| Crystal | Space group | Theory | Remark | Result |
|---|---|---|---|---|
| NbNiCo₄ | F4̄3m | LDA | - | calculated band gap 0.00 eV |
| IrSi | P4/nmm | MS2 | doubtful | mean Fermi velocity 4.478 10⁵ m/s |